Formula & Space group & Case & Theory & Remark & Result \\
\hline
NbWS4 & - & sheet & GFN1-xTB (tight binding) & - & DOS near E$_F$ (about ±0.2 eV) 0.769 states/eV per atom \\
Ag$_2$PtNi & P3m1, trigonal & - & PW91 & - & DOS near E$_F$ (about ±0.2 eV) 1.000 states/eV per atom; average v$_F$ 3.132 10⁵ m/s; spin polarization P close to the Fermi level -59.72 %; max. atomic spin moment m$_s$ 0.704 μ_B \\
Nb$_6$PtPd & P4/mmm, tetragonal & - & DFT-r2SCAN & - & DOS near E$_F$ (about ±0.2 eV) 0.995 states/eV per atom \\
Ta$_2$W$_2$MoS$_{10}$ & - & 2D sheet & vdW-DF-cx & - & DOS near E$_F$ (about ±0.2 eV) 0.333 states/eV per atom \\
Ti$_2$GeO & Cmmm, orthorhombic & - & DFT-PBE & - & DOS near E$_F$ (about ±0.2 eV) 0.353 states/eV per atom; average v$_F$ 3.448 10⁵ m/s \\
Ti$_2$AgAl & P4/mmm, tetragonal & - & DFT-PBE & - & DOS near E$_F$ (about ±0.2 eV) 1.115 states/eV per atom; average v$_F$ 2.696 10⁵ m/s; Drude ħω_p (rms average over x, y and z) 4.134 eV; ħω_p,ab 4.595 eV; c-axis unscreened plasma energy 3.008 eV; orientationally averaged ρλ figure of merit 8.972 10⁻¹⁶ Ω m² \\
PbSnTe2 & Pmma & -0.5% biaxial strain in the (001) plane & LAK & doubtful & DOS near E$_F$ (about ±0.2 eV) 0.066 states/eV per atom \\
CrVS$_4$ & P$\bar{6}$m2, hexagonal & - & LDA (VWN) & - & DOS near E$_F$ (about ±0.2 eV) 0.502 states/eV per atom; max. atomic spin moment m$_s$ 0.000 μ_B \\
RhCo2Ni & Pmm2 & - & DFT-r2SCAN & - & DOS near E$_F$ (about ±0.2 eV) 0.765 states/eV per atom; average v$_F$ 3.248 10⁵ m/s; spin polarization P close to the Fermi level -57.93 %; max. atomic spin moment m$_s$ 2.031 μ_B \\
IrPt & Pm$\bar{3}$m, cubic & - & DFT-PBEsol & - & DOS near E$_F$ (about ±0.2 eV) 1.504 states/eV per atom \\
HfTi$_2$V$_2$N$_5$ & R3m, rhombohedral & +0.8% (0001) biaxial strain & DFT-PBE & - & DOS near E$_F$ (about ±0.2 eV) 0.625 states/eV per atom; E$_{strain}$ 1.698 meV atom⁻¹; mean in-plane normal stress in the tension-positive convention 3.331 GPa \\
SrZrNi$_4$P$_4$ & C2/m, monoclinic & - & optB88-vdW & - & DOS near E$_F$ (about ±0.2 eV) 0.326 states/eV per atom \\
Sc$_2$TaVAl$_2$As$_2$ & Pm, monoclinic & at a pressure of 3 GPa & DFT-PBEsol & - & DOS near E$_F$ (about ±0.2 eV) 0.344 states/eV per atom \\
AuCu3-type ThSn$_3$ & - & -3% (001) biaxial strain & optB86b-vdW & doubtful & DOS near E$_F$ (about ±0.2 eV) 0.690 states/eV per atom; average v$_F$ 5.884 10⁵ m/s; E$_{strain}$ 9.239 meV atom⁻¹ \\
TaMoSe$_4$ & P$\bar{6}$m2, hexagonal & +2.4% (0001) biaxial strain & DFT (LDA) & - & DOS near E$_F$ (about ±0.2 eV) 0.454 states/eV per atom; E$_{strain}$ 16.08 meV atom⁻¹; mean in-plane normal stress in the tension-positive convention 5.175 GPa \\
MoGeSi & I4mm, tetragonal & -1.2% (110) biaxial strain & DFT-PBE & doubtful & DOS near E$_F$ (about ±0.2 eV) 0.105 states/eV per atom \\